Computed values

weberite-type Nd3NbO7 (Cmcm) | DFT-r2SCAN | V<sub>zz</sub>(Nb) 5.62 ×10²¹ V/m² | quadrupole asymmetry parameter for niobium 0.64 | magnitude of C<sub>Q</sub>(Nb) 43.5 MHz | highest NQR transition frequency for Nb 7.00 MHz